Simulation summary

Zr4N5 [C2/m] / DFT (r2SCAN) / plasma frequency 2.73 eV / rms electron group velocity at E_F 4.08 ×10⁵ m/s / ρ_0λ product 31.2 ×10⁻¹⁶ Ω m² / plasma frequency along the direction where it is lowest 1.74 eV / maximum Drude plasma frequency 3.63 eV / resistivity–mean free path product along the best axis 21.9 ×10⁻¹⁶ Ω m²
Ba9Sb3N2 [P-3m1] / r2SCAN+rVV10 / plasma frequency 2.63 eV / rms electron group velocity at E_F 4.40 ×10⁵ m/s / ρ_0λ product 32.4 ×10⁻¹⁶ Ω m² / plasma frequency along the direction where it is lowest 2.45 eV / maximum Drude plasma frequency 2.71 eV / resistivity–mean free path product along the best axis 29.9 ×10⁻¹⁶ Ω m²
MnPtAl [P6_3/mmc] / DFT (r2SCAN) / plasma frequency 6.39 eV / rms electron group velocity at E_F 8.64 ×10⁵ m/s / ρ_0λ product 10.9 ×10⁻¹⁶ Ω m² / plasma frequency along the direction where it is lowest 6.27 eV / maximum Drude plasma frequency 6.62 eV / resistivity–mean free path product along the best axis 9.60 ×10⁻¹⁶ Ω m²
Ca3YSb2 [Immm] / r2SCAN+rVV10 / plasma frequency 2.27 eV / rms electron group velocity at E_F 3.77 ×10⁵ m/s / ρ_0λ product 37.8 ×10⁻¹⁶ Ω m² / plasma frequency along the direction where it is lowest 0.80 eV / maximum Drude plasma frequency 2.97 eV / resistivity–mean free path product along the best axis 23.6 ×10⁻¹⁶ Ω m²
Ta3CrAl2C [Fd-3m] / DFT (r2SCAN) / plasma frequency 2.25 eV / rms electron group velocity at E_F 3.04 ×10⁵ m/s / ρ_0λ product 32.0 ×10⁻¹⁶ Ω m² / transport spin polarization -18 %
MnZn4 [C2/m] / DFT (r2SCAN) / plasma frequency 5.02 eV / rms electron group velocity at E_F 6.56 ×10⁵ m/s / ρ_0λ product 13.6 ×10⁻¹⁶ Ω m² / plasma frequency along the direction where it is lowest 4.19 eV / maximum Drude plasma frequency 5.43 eV / resistivity–mean free path product along the best axis 12.0 ×10⁻¹⁶ Ω m²
Y4Cu5Zn3 [Pm] / DFT (r2SCAN) / plasma frequency 3.29 eV / rms electron group velocity at E_F 3.43 ×10⁵ m/s / ρ_0λ product 17.2 ×10⁻¹⁶ Ω m² / plasma frequency along the direction where it is lowest 2.57 eV / maximum Drude plasma frequency 3.92 eV / resistivity–mean free path product along the best axis 13.1 ×10⁻¹⁶ Ω m²
Ni5Pt7 [Cmmm] / DFT (r2SCAN) / plasma frequency 4.50 eV / rms electron group velocity at E_F 3.35 ×10⁵ m/s / ρ_0λ product 10.1 ×10⁻¹⁶ Ω m² / plasma frequency along the direction where it is lowest 4.13 eV / maximum Drude plasma frequency 5.00 eV / resistivity–mean free path product along the best axis 8.66 ×10⁻¹⁶ Ω m²
Sc3Mg2Cu3 [Immm] / DFT (r2SCAN) / plasma frequency 4.46 eV / rms electron group velocity at E_F 4.70 ×10⁵ m/s / ρ_0λ product 12.8 ×10⁻¹⁶ Ω m² / plasma frequency along the direction where it is lowest 4.26 eV / maximum Drude plasma frequency 4.73 eV / resistivity–mean free path product along the best axis 12.1 ×10⁻¹⁶ Ω m²
Au13Ge2 [P-1] / DFT (r2SCAN) / plasma frequency 4.66 eV / rms electron group velocity at E_F 7.86 ×10⁵ m/s / ρ_0λ product 19.0 ×10⁻¹⁶ Ω m² / plasma frequency along the direction where it is lowest 4.15 eV / maximum Drude plasma frequency 5.21 eV / resistivity–mean free path product along the best axis 15.6 ×10⁻¹⁶ Ω m²
ScCuAs2 [P4/nmm] / DFT (r2SCAN) / plasma frequency 5.28 eV / rms electron group velocity at E_F 9.53 ×10⁵ m/s / ρ_0λ product 19.4 ×10⁻¹⁶ Ω m² / plasma frequency along the direction where it is lowest 1.62 eV / maximum Drude plasma frequency 6.37 eV / resistivity–mean free path product along the best axis 13.6 ×10⁻¹⁶ Ω m²
ScRhSi [Pnma] / DFT (r2SCAN) / plasma frequency 2.68 eV / rms electron group velocity at E_F 3.58 ×10⁵ m/s / ρ_0λ product 25.4 ×10⁻¹⁶ Ω m² / plasma frequency along the direction where it is lowest 2.18 eV / maximum Drude plasma frequency 3.16 eV / resistivity–mean free path product along the best axis 18.6 ×10⁻¹⁶ Ω m²
Zr2InSb3 [P-4m2] / DFT (r2SCAN) / plasma frequency 3.71 eV / rms electron group velocity at E_F 6.14 ×10⁵ m/s / ρ_0λ product 23.2 ×10⁻¹⁶ Ω m² / plasma frequency along the direction where it is lowest 1.86 eV / maximum Drude plasma frequency 4.35 eV / resistivity–mean free path product along the best axis 17.0 ×10⁻¹⁶ Ω m²
KCuSe3 [C2/c] / r2SCAN+rVV10 / plasma frequency 2.78 eV / rms electron group velocity at E_F 5.91 ×10⁵ m/s / ρ_0λ product 39.9 ×10⁻¹⁶ Ω m² / plasma frequency along the direction where it is lowest 1.39 eV / maximum Drude plasma frequency 4.19 eV / resistivity–mean free path product along the best axis 18.6 ×10⁻¹⁶ Ω m²
ZrTi4Mn5 [P4/mmm] / DFT (r2SCAN) / plasma frequency 4.08 eV / rms electron group velocity at E_F 3.28 ×10⁵ m/s / ρ_0λ product 10.3 ×10⁻¹⁶ Ω m² / plasma frequency along the direction where it is lowest 1.47 eV / maximum Drude plasma frequency 4.88 eV / resistivity–mean free path product along the best axis 7.24 ×10⁻¹⁶ Ω m²
BaRhSnGe [P4/nmm] / DFT (r2SCAN) / plasma frequency 4.80 eV / rms electron group velocity at E_F 8.01 ×10⁵ m/s / ρ_0λ product 20.7 ×10⁻¹⁶ Ω m² / plasma frequency along the direction where it is lowest 1.57 eV / maximum Drude plasma frequency 5.77 eV / resistivity–mean free path product along the best axis 15.2 ×10⁻¹⁶ Ω m²
Ca2Rh4GeAs3 [P-4m2] / DFT (r2SCAN) / plasma frequency 3.70 eV / rms electron group velocity at E_F 5.02 ×10⁵ m/s / ρ_0λ product 18.9 ×10⁻¹⁶ Ω m² / plasma frequency along the direction where it is lowest 2.09 eV / maximum Drude plasma frequency 4.29 eV / resistivity–mean free path product along the best axis 14.0 ×10⁻¹⁶ Ω m²
BaMg4AuZn2 [R-3m] / DFT (r2SCAN) / plasma frequency 4.70 eV / rms electron group velocity at E_F 6.90 ×10⁵ m/s / ρ_0λ product 16.9 ×10⁻¹⁶ Ω m² / plasma frequency along the direction where it is lowest 2.61 eV / maximum Drude plasma frequency 5.46 eV / resistivity–mean free path product along the best axis 12.9 ×10⁻¹⁶ Ω m²
MnGeAsO [P4/nmm] / r2SCAN+rVV10 / plasma frequency 2.89 eV / rms electron group velocity at E_F 3.78 ×10⁵ m/s / ρ_0λ product 22.8 ×10⁻¹⁶ Ω m² / plasma frequency along the direction where it is lowest 0.70 eV / maximum Drude plasma frequency 3.51 eV / resistivity–mean free path product along the best axis 15.6 ×10⁻¹⁶ Ω m²
Rh3Zn2Al [Cmmm] / DFT (r2SCAN) / plasma frequency 6.08 eV / rms electron group velocity at E_F 7.59 ×10⁵ m/s / ρ_0λ product 10.4 ×10⁻¹⁶ Ω m² / plasma frequency along the direction where it is lowest 5.95 eV / maximum Drude plasma frequency 6.34 eV / resistivity–mean free path product along the best axis 9.77 ×10⁻¹⁶ Ω m²
Nb3V8W [P3m1] / DFT (r2SCAN) / plasma frequency 2.94 eV / rms electron group velocity at E_F 2.89 ×10⁵ m/s / ρ_0λ product 17.5 ×10⁻¹⁶ Ω m² / plasma frequency along the direction where it is lowest 2.09 eV / maximum Drude plasma frequency 3.28 eV / resistivity–mean free path product along the best axis 14.2 ×10⁻¹⁶ Ω m²
Sc6CoAg2 [Amm2] / DFT (r2SCAN) / plasma frequency 1.82 eV / rms electron group velocity at E_F 1.70 ×10⁵ m/s / ρ_0λ product 28.4 ×10⁻¹⁶ Ω m² / plasma frequency along the direction where it is lowest 1.61 eV / maximum Drude plasma frequency 1.99 eV / resistivity–mean free path product along the best axis 24.6 ×10⁻¹⁶ Ω m²
MnCoAs2 [Pnnm] / DFT (r2SCAN) / plasma frequency 5.05 eV / rms electron group velocity at E_F 6.70 ×10⁵ m/s / ρ_0λ product 13.6 ×10⁻¹⁶ Ω m² / plasma frequency along the direction where it is lowest 4.96 eV / maximum Drude plasma frequency 5.12 eV / resistivity–mean free path product along the best axis 13.2 ×10⁻¹⁶ Ω m²
La3Rh2Pd2Sn4 [Immm] / DFT (r2SCAN) / plasma frequency 2.78 eV / rms electron group velocity at E_F 3.79 ×10⁵ m/s / ρ_0λ product 25.5 ×10⁻¹⁶ Ω m² / plasma frequency along the direction where it is lowest 2.42 eV / maximum Drude plasma frequency 3.32 eV / resistivity–mean free path product along the best axis 17.1 ×10⁻¹⁶ Ω m²
Ti2Nb2C3 [C2/m] / DFT (r2SCAN) / plasma frequency 3.23 eV / rms electron group velocity at E_F 3.88 ×10⁵ m/s / ρ_0λ product 20.0 ×10⁻¹⁶ Ω m² / plasma frequency along the direction where it is lowest 2.59 eV / maximum Drude plasma frequency 3.90 eV / resistivity–mean free path product along the best axis 14.6 ×10⁻¹⁶ Ω m²
LaYRhGe [Amm2] / DFT (r2SCAN) / plasma frequency 2.81 eV / rms electron group velocity at E_F 3.39 ×10⁵ m/s / ρ_0λ product 22.5 ×10⁻¹⁶ Ω m² / plasma frequency along the direction where it is lowest 2.29 eV / maximum Drude plasma frequency 3.26 eV / resistivity–mean free path product along the best axis 17.2 ×10⁻¹⁶ Ω m²
MgIr2In2 [Immm] / DFT (r2SCAN) / plasma frequency 5.15 eV / rms electron group velocity at E_F 7.64 ×10⁵ m/s / ρ_0λ product 14.7 ×10⁻¹⁶ Ω m² / plasma frequency along the direction where it is lowest 3.85 eV / maximum Drude plasma frequency 5.77 eV / resistivity–mean free path product along the best axis 12.3 ×10⁻¹⁶ Ω m²
La2ZnAl3 [P6_3/mmc] / DFT (r2SCAN) / plasma frequency 3.41 eV / rms electron group velocity at E_F 4.97 ×10⁵ m/s / ρ_0λ product 22.0 ×10⁻¹⁶ Ω m² / plasma frequency along the direction where it is lowest 2.98 eV / maximum Drude plasma frequency 4.14 eV / resistivity–mean free path product along the best axis 15.0 ×10⁻¹⁶ Ω m²
CaAuZnGa2 [Imm2] / DFT (r2SCAN) / plasma frequency 6.15 eV / rms electron group velocity at E_F 8.89 ×10⁵ m/s / ρ_0λ product 12.0 ×10⁻¹⁶ Ω m² / plasma frequency along the direction where it is lowest 5.85 eV / maximum Drude plasma frequency 6.49 eV / resistivity–mean free path product along the best axis 11.7 ×10⁻¹⁶ Ω m²
CaMgAgIn [F-43m] / DFT (r2SCAN) / plasma frequency 5.73 eV / rms electron group velocity at E_F 7.60 ×10⁵ m/s / ρ_0λ product 12.5 ×10⁻¹⁶ Ω m²
Y5Rh2Pt2 [Cmce] / DFT (r2SCAN) / plasma frequency 2.27 eV / rms electron group velocity at E_F 2.98 ×10⁵ m/s / ρ_0λ product 30.0 ×10⁻¹⁶ Ω m² / plasma frequency along the direction where it is lowest 2.16 eV / maximum Drude plasma frequency 2.39 eV / resistivity–mean free path product along the best axis 25.7 ×10⁻¹⁶ Ω m²
Mg2Au5 [C2/c] / DFT (r2SCAN) / plasma frequency 6.25 eV / rms electron group velocity at E_F 10.1 ×10⁵ m/s / ρ_0λ product 13.3 ×10⁻¹⁶ Ω m² / plasma frequency along the direction where it is lowest 5.70 eV / maximum Drude plasma frequency 6.54 eV / resistivity–mean free path product along the best axis 12.2 ×10⁻¹⁶ Ω m²